Calculated properties

Calculations on Rb3Ba7Ni5Ir5O30 (R3m) with r²SCAN yield a mass density of 7.29 g/cm3, an energy relative to competing phases of 25 meV atom⁻¹, a cohesive energy of 4.90 eV atom⁻¹ and a total DOS at the Fermi energy of 0.26 per eV per atom.